{"formula": "trigonal Te", "case": "+3.6% biaxial strain in the (0001) plane", "xc": "PBE+D3(BJ)", "lowest ω_opt(Γ) (< 0 if imaginary) [cm⁻¹]": 84.69}
{"formula": "HfGeO4", "sg": "Cmmm", "case": "-2.4% biaxial strain in the (010) plane", "xc": "DFT-LDA", "computed bandgap energy [eV]": 1.84}